cubic ZrW<sub>2</sub>O<sub>8</sub> (zirconium tungsten oxide) in P2<sub>1</sub>3, no. 198, Ca interstitial defect by the study of a defect (r2SCAN, against HSE06's band edges) => ΔE<sub>f</sub> of the defect at midgap under optimal growth conditions for its formation 0.39 eV, formation energy of the interstitial with the Fermi level at midgap, referenced to the pure element -5.32 eV
monoclinic Cu<sub>2</sub>Nb<sub>8</sub>O<sub>21</sub> (copper niobium oxide) in C2/m, no. 12, Na interstitial defect by the study of a defect (r2SCAN, against HSE06's band edges, with one trapped carrier's self-interaction removed) => ΔE<sub>f</sub> of the defect at midgap under optimal growth conditions for its formation 1.84 eV, formation energy of the interstitial with the Fermi level at midgap, referenced to the pure element -1.22 eV
NiSi64 in R-3m, Co on Si's site by the study of a defect (r2SCAN, against HSE06's band edges) => ΔE<sub>f</sub> of the defect at midgap under optimal growth conditions for its formation 2.67 eV
RbZn4(BO3)3 in P2/c, interstitial H by the study of a defect (r2SCAN, against HSE06's band edges) => ΔE<sub>f</sub> of the defect at midgap under optimal growth conditions for its formation 0.62 eV
orthorhombic SnO (tin oxide) in Pmn2<sub>1</sub>, no. 31, O-site N by the study of a defect (r2SCAN+rVV10, against HSE06's band edges) => ΔE<sub>f</sub> of the defect at midgap under optimal growth conditions for its formation 1.69 eV
CsGaH3 in C2/m, Zn on Ga's site by the study of a defect (r2SCAN, against HSE06's band edges) => ΔE<sub>f</sub> of the defect at midgap under optimal growth conditions for its formation 0.85 eV
orthorhombic Sc<sub>2</sub>TiO<sub>5</sub> (scandium titanium oxide) in Cmc2<sub>1</sub>, no. 36, Sc-site Ca by the study of a defect (r2SCAN, against HSE06's band edges, with one trapped carrier's self-interaction removed) => ΔE<sub>f</sub> of the defect at midgap under optimal growth conditions for its formation 1.25 eV
tetragonal Cd<sub>3</sub>BeS<sub>4</sub> (cadmium beryllium sulfide) in I-42m, no. 121, Cd-site Ge by the study of a defect (r2SCAN, against HSE06's band edges) => ΔE<sub>f</sub> of the defect at midgap under optimal growth conditions for its formation 1.04 eV, mid-gap defect formation energy minimised over sites and allowed chemical potentials 0.76 eV
tetragonal Zn<sub>2</sub>TiO<sub>4</sub> (zinc titanium oxide) in P4<sub>3</sub>22, no. 95, Mg interstitial defect by the study of a defect (r2SCAN, against HSE06's band edges, with one trapped carrier's self-interaction removed) => ΔE<sub>f</sub> of the defect at midgap under optimal growth conditions for its formation 0.41 eV, formation energy of the interstitial with the Fermi level at midgap, referenced to the pure element -2.53 eV
orthorhombic ZrO<sub>2</sub> (zirconium oxide) in Pca2<sub>1</sub>, no. 29, Zr-site As by the study of a defect (r2SCAN, against HSE06's band edges) => ΔE<sub>f</sub> of the defect at midgap under optimal growth conditions for its formation 1.17 eV, mid-gap defect formation energy minimised over sites and allowed chemical potentials 1.17 eV
triclinic Cl2 Nb1 Se2 in P-1, no. 2, Nb-site Sn by the study of a defect (r2SCAN+rVV10, against HSE06's band edges) => ΔE<sub>f</sub> of the defect at midgap under optimal growth conditions for its formation 1.40 eV
monoclinic Bi<sub>10</sub>Mo<sub>3</sub>O<sub>24</sub> (bismuth molybdenum oxide) in C2, no. 5, Al interstitial defect by the study of a defect (r2SCAN, against HSE06's band edges, with one trapped carrier's self-interaction removed) => ΔE<sub>f</sub> of the defect at midgap under optimal growth conditions for its formation 1.26 eV, formation energy of the interstitial with the Fermi level at midgap, referenced to the pure element -3.80 eV
triclinic Sr<sub>3</sub>Ga<sub>4</sub>O<sub>9</sub> (strontium gallium oxide) in P-1, no. 2, Ag interstitial defect by the study of a defect (r2SCAN, against HSE06's band edges) => ΔE<sub>f</sub> of the defect at midgap under optimal growth conditions for its formation 1.36 eV, mid-gap formation enthalpy ΔH<sub>f</sub> of the Ag interstitial (Δμ_Ag = 0 relative to the element) 1.36 eV
rhombohedral PdGe<sub>64</sub> (palladium germanide) in R-3m, no. 166, N interstitial defect by the study of a defect (r2SCAN, against HSE06's band edges) => ΔE<sub>f</sub> of the defect at midgap under optimal growth conditions for its formation 3.05 eV, formation energy of the interstitial with the Fermi level at midgap, referenced to the pure element 2.02 eV
B1 AlN, Al-site Be by the study of a defect (r2SCAN, against HSE06's band edges, with one trapped carrier's self-interaction removed) => ΔE<sub>f</sub> of the defect at midgap under optimal growth conditions for its formation 0.33 eV
Te2SeO7 in Pmn21, Ga on Te's site by the study of a defect (r2SCAN+rVV10, against HSE06's band edges) => ΔE<sub>f</sub> of the defect at midgap under optimal growth conditions for its formation 0.89 eV
Gd2S3-type Y2O3 in Pnma, interstitial Be by the study of a defect (r2SCAN, against HSE06's band edges) => ΔE<sub>f</sub> of the defect at midgap under optimal growth conditions for its formation -2.92 eV, formation energy of the interstitial with the Fermi level at midgap, referenced to the pure element -3.11 eV
AlS in R3m, interstitial P by the study of a defect (r2SCAN+rVV10, against HSE06's band edges) => ΔE<sub>f</sub> of the defect at midgap under optimal growth conditions for its formation 2.31 eV, formation energy of the interstitial with the Fermi level at midgap, referenced to the pure element 0.85 eV
sulvanite-type Cu<sub>3</sub>VSe<sub>4</sub>, Cu-site Ni by the study of a defect (r2SCAN, against HSE06's band edges) => ΔE<sub>f</sub> of the defect at midgap under optimal growth conditions for its formation 0.16 eV
verbeekite (PdSe<sub>2</sub>), Cl interstitial defect by the study of a defect (r2SCAN, against HSE06's band edges) => ΔE<sub>f</sub> of the defect at midgap under optimal growth conditions for its formation 3.10 eV, formation energy of the interstitial with the Fermi level at midgap, referenced to the pure element 1.90 eV
monoclinic ordered PbZr<sub>0.8</sub>Ti<sub>0.2</sub>O<sub>3</sub> in Cm, no. 8, Zr-site Lu by the study of a defect (r2SCAN, against HSE06's band edges, with one trapped carrier's self-interaction removed) => ΔE<sub>f</sub> of the defect at midgap under optimal growth conditions for its formation 0.08 eV
M'-YTaO4 in P2/c, Ca on Y's site by the study of a defect (r2SCAN, against HSE06's band edges, with one trapped carrier's self-interaction removed) => ΔE<sub>f</sub> of the defect at midgap under optimal growth conditions for its formation -0.02 eV
rhombohedral ordered ZnSe<sub>0.25</sub>S<sub>0.75</sub> in R3m, no. 160, N interstitial defect by the study of a defect (r2SCAN, against HSE06's band edges) => ΔE<sub>f</sub> of the defect at midgap under optimal growth conditions for its formation 4.48 eV, formation energy of the interstitial with the Fermi level at midgap, referenced to the pure element 3.45 eV
rhombohedral S1 Sb2 Se2 in R-3m, no. 166, Sb-site Cd by the study of a defect (r2SCAN+rVV10, against HSE06's band edges) => ΔE<sub>f</sub> of the defect at midgap under optimal growth conditions for its formation -0.27 eV